Computed values

## K4AgCl5 (space group I4)
PBEsol results
formation energy from the elements: -1.66 eV atom⁻¹

## HgZn2S3 (space group P21), Li_Hg defect, 1 of 4 replaced
r²SCAN results
substitution energy: -1.27 eV

## TaWMoP3 (space group R3), V substituting for Ta, 1 in 4
PBEsol results
substitution energy: 0.03 eV

## RbCaF3 (space group P4/mbm)
LDA results
remark: doubtful
harmonic average of the effective mass of holes over crystal directions: 4.654 m₀

## Y6RuSb2 (space group P-62m)
r²SCAN+SOC results
density of states N(E) averaged over approximately EF ± 0.4 eV: 0.927 states/eV per atom

## LaPt3Sb (space group I4mm), neutral Pt vacancy (9-fold site), 25-atom cell
r²SCAN+SOC results
density of states N(E) averaged over approximately EF ± 0.4 eV: 0.539 states/eV per atom

## CaNbO4 (space group P-1)
PBEsol results
bulk modulus B: 101 GPa

## Ca2Au3InAl4 (space group P-4m2), In_Ca[0] defect, 30-atom cell, μi = μi(pure element)
PBEsol results
E_f: 2.33 eV

## Ag3SbF12 (space group P-1), V_F[0] defect (site 4 of 6), 32-atom cell, μi = μi(pure element)
r²SCAN results
E_f: 1.76 eV

## FeCoPt(100) (space group I4mm), film 5.3 angstroms in thickness
HSE12s results
remark: doubtful: it includes the strain energy of another functional's geometry
surface energy: 1.48 J m-2

## Sc2Zr3N4 (space group P-3m1), (10-10) surface, 5.6 Å film
PBEsol results
computed energy gap: 0.00 eV

## 4H-CdBr2
HSE12s results
computed minimum vertical band gap: 4.234 eV
harmonic average of the effective mass of holes over crystal directions: 1.059 m₀
observed: CdBr2 (R-3m): band gap 4.5 eV

## Y5TiN6(010) (space group C2/m), film 15.1 angstroms in thickness
HISS+SOC results
computed energy gap: 0.00 eV

## ordered CdS0.2Se0.8 (space group I-4)
PBE0 results
computed largest energy gap near the Fermi level: 2.212 eV
computed energy of the lowest unoccupied state relative to the highest occupied state: 2.212 eV

## LaScRhSi2 (space group I-4m2), neutral Rh vacancy, 25-atom cell, from the pure elements
r²SCAN+rVV10 results
E_f: 2.65 eV

## ZrSn3S8 (space group P2/m)
rev-vdW-DF2 results
average distance between S and its 3 nearest neighbours: 2.592 Å